Calculated properties

Formula, Symmetry, Method, Energy of mixing from In3AlAs4 and In3AlSb4 in the Pmm2 structure [meV/atom]
ordered In₀.₇₅Al₀.₂₅Sb₀.₅As₀.₅, Pmm2, LDA, 22.35